Computed values

formula	symmetry	case	functional	result
Rh$_{6}$CoNiAl$_{8}$	I4/mmm	under biaxial strain of +1.5% in the (001) plane	DFT-r2SCAN	electronic density of states near the Fermi level (within about 0.4 eV) 0.358 states/eV per atom; strain energy E$_{s}$ 6.508 meV/atom; average of the two in-plane principal stresses (tension taken as positive) 5.389 GPa
Y$_{3}$Cu$_{4}$As$_{4}$	Immm	-	DFT-HSE06	electronic density of states near the Fermi level (within about 0.4 eV) 0.321 states/eV per atom
NbCu$_{2}$	Cmcm	in the unit cell of VCu$_{2}$	mBEEF	electronic density of states near the Fermi level (within about 0.4 eV) 0.581 states/eV per atom
Al3Sb2As	Cmcm	-	DFT-r2SCAN	electronic density of states near the Fermi level (within about 0.4 eV) 0.292 states/eV per atom